{"compound": "magnesium mercury sulfide (MgHg2S3)", "space_group": "Imm2", "system": "Al-for-Mg substitution, in the growth that favours it most", "method": "r2SCAN+rVV10 with HSE06 band edges", "formation energy with Fermi level at valence band top (charge +1) [eV]": -1.31, "formation energy with Fermi level at valence band top (charge 0) [eV]": 0.22}
{"compound": "La3CuSiS7", "space_group": "P63", "system": "N-for-S substitution, site 6c at 0.12 0.59 0.28, in the growth that favours it most", "method": "r2SCAN with HSE06 band edges", "formation energy with Fermi level at valence band top (charge +1) [eV]": 2.74, "formation energy with Fermi level at valence band top (charge 0) [eV]": 2.82, "formation energy with Fermi level at valence band top (charge -1) [eV]": 3.47}
{"compound": "sodium copper zirconium sulfide (Na2Cu2ZrS4)", "space_group": "C2/m", "system": "N-for-S substitution, site 4i at 0.49 0 0.25, in the growth that favours it most", "method": "r2SCAN with HSE06 band edges", "remark": "further charges may be stable", "formation energy with Fermi level at valence band top (charge -1) [eV]": 2.31}
{"compound": "Al2MoO6", "space_group": "P42/mnm", "system": "O vacancy, site 8j at 0.3 0.3 0.33, in the growth that favours it most", "method": "r2SCAN with HSE06 band edges", "remark": "further charges may be stable", "formation energy with Fermi level at valence band top (charge +2) [eV]": -2.55, "formation energy with Fermi level at valence band top (charge +1) [eV]": -0.78}
{"compound": "B6P", "space_group": "R-3m", "system": "interstitial H, in the growth that favours it most", "method": "r2SCAN with HSE06 band edges", "formation energy with Fermi level at valence band top (charge +1) [eV]": 0.40, "formation energy with Fermi level at valence band top (charge 0) [eV]": 3.15, "formation energy with Fermi level at valence band top (charge -1) [eV]": 5.12}
{"compound": "copper tin phosphide (Cu4SnP10)", "space_group": "R3m", "system": "vacant P site, site 9b at 0.17 0.83 0.33, in the growth that favours it most", "method": "r2SCAN with HSE06 band edges", "formation energy with Fermi level at valence band top (charge +1) [eV]": 1.12, "formation energy with Fermi level at valence band top (charge 0) [eV]": 1.98, "formation energy with Fermi level at valence band top (charge -1) [eV]": 2.97, "formation energy with Fermi level at valence band top (charge -2) [eV]": 4.15, "formation energy with Fermi level at valence band top (charge -3) [eV]": 5.84}
{"compound": "CaMgSi2O6 diopside", "system": "vacant Ca site, in the growth that favours it most", "method": "r2SCAN with HSE06 band edges", "formation energy with Fermi level at valence band top (charge -1) [eV]": 4.86, "formation energy with Fermi level at valence band top (charge -2) [eV]": 7.38}
{"compound": "stannite Cu2ZnGeS4", "space_group": "I-42m", "system": "Li on Zn's site, in the growth that favours it most", "method": "r2SCAN with HSE06 band edges", "formation energy with Fermi level at valence band top (charge 0) [eV]": 0.80, "formation energy with Fermi level at valence band top (charge -1) [eV]": 0.88}
{"compound": "ZnSe2O5", "space_group": "Pbcn", "system": "interstitial Zn, in equilibrium with the phases into which the crystal would decompose", "method": "r2SCAN with HSE06 band edges", "remark": "further charges may be stable", "formation energy with Fermi level at valence band top (charge +2) [eV]": -0.84, "formation energy with Fermi level at valence band top (charge +1) [eV]": 1.30, "formation energy with Fermi level at valence band top (charge 0) [eV]": 3.42}
{"compound": "α-Hf(HPO4)2·H2O", "system": "Cl-for-O substitution, site 4e at 0.27 0.72 0.77, in the growth that favours it most", "method": "r2SCAN+rVV10 with HSE06 band edges", "formation energy with Fermi level at valence band top (charge +1) [eV]": -2.12, "formation energy with Fermi level at valence band top (charge -1) [eV]": 6.53}
{"compound": "ScAlTeO6", "space_group": "P-31c", "system": "Ce-for-Sc substitution, in the growth that favours it most", "method": "r2SCAN with HSE06 band edges", "formation energy with Fermi level at valence band top (charge +1) [eV]": -2.06, "formation energy with Fermi level at valence band top (charge 0) [eV]": 1.28, "formation energy with Fermi level at valence band top (charge -2) [eV]": 10.49}
{"compound": "mercury cadmium selenide (HgCd3Se4)", "space_group": "Pmn21", "system": "native Se interstitial, in the growth that favours it most", "method": "r2SCAN+rVV10 with HSE06 band edges", "formation energy with Fermi level at valence band top (charge +2) [eV]": 0.76, "formation energy with Fermi level at valence band top (charge +1) [eV]": 0.95, "formation energy with Fermi level at valence band top (charge 0) [eV]": 1.31}